{"formula": "Ba3SrCa2", "sg": "P4/mmm", "case": "(110) surface, 6.6 Å film", "xc": "r²SCAN", "density of states within about 0.2 eV of the Fermi level [states/eV per atom]": 1.343}
{"formula": "Ti2Al3", "sg": "I4/mmm", "xc": "r²SCAN", "density of states within about 0.2 eV of the Fermi level [states/eV per atom]": 0.783}
{"formula": "MoNi3", "sg": "Pmmn, orthorhombic", "xc": "OFR2", "density of states within about 0.2 eV of the Fermi level [states/eV per atom]": 0.785}
{"formula": "VIr8", "sg": "I4/mmm", "case": "(100) surface, 8.1 Å film", "xc": "HSE06", "density of states within about 0.2 eV of the Fermi level [states/eV per atom]": 0.670}
{"formula": "KAu3Sn3", "sg": "Pmmn, orthorhombic", "case": "(100) surface plane, 7.0 Å thick layer", "xc": "HSE06", "remark": "doubtful: the k-mesh, or the interpolation on it, may be too coarse", "density of states within about 0.2 eV of the Fermi level [states/eV per atom]": 0.285}
{"formula": "MgY2Au", "sg": "P4/mmm", "case": "(110) surface, 12.9 Å film", "xc": "PBEsol", "density of states within about 0.2 eV of the Fermi level [states/eV per atom]": 0.979}
{"formula": "Mg2LaPt", "sg": "Cmcm", "case": "(010) surface, 10.3 Å film", "xc": "PBEsol", "density of states within about 0.2 eV of the Fermi level [states/eV per atom]": 0.677}
{"formula": "TaW2Mo", "sg": "Immm, orthorhombic", "xc": "LDA", "density of states within about 0.2 eV of the Fermi level [states/eV per atom]": 0.413, "mean Fermi velocity [10⁵ m/s]": 7.640}
{"formula": "ZrRuPdGa", "sg": "I-4m2, tetragonal", "case": "(100) surface plane, 8.4 Å thick layer", "xc": "PBEsol", "density of states within about 0.2 eV of the Fermi level [states/eV per atom]": 0.554}
{"formula": "In2CrTeO8", "sg": "Cmmm, orthorhombic", "case": "(010) surface plane, 3.4 Å thick layer", "xc": "PBEsol", "density of states within about 0.2 eV of the Fermi level [states/eV per atom]": 0.347, "spin polarisation near the Fermi level [%]": 99.14, "largest spin moment on one atom [μB]": 1.783}
{"formula": "double perovskite Ba2CaReO6", "sg": "I4/m, tetragonal", "case": "(100) surface plane, 8.8 Å thick layer", "xc": "optB88-vdW", "density of states within about 0.2 eV of the Fermi level [states/eV per atom]": 0.504}
{"formula": "PtNi2Cu3", "sg": "P-6m2, hexagonal", "case": "(11-20) surface plane, 7.7 Å thick layer", "xc": "PBEsol", "density of states within about 0.2 eV of the Fermi level [states/eV per atom]": 0.991, "spin polarisation near the Fermi level [%]": -44.62, "largest spin moment on one atom [μB]": 0.528}